Calculated properties

At the optB88-vdW level, cubic GaPtLi2 [F-43m, No. 216] (+3% biaxial strain in the (110) plane) shows a density of states within about 0.2 eV of the Fermi energy of 0.347 states/eV per atom and an average Fermi velocity of 8.367 10⁵ m/s.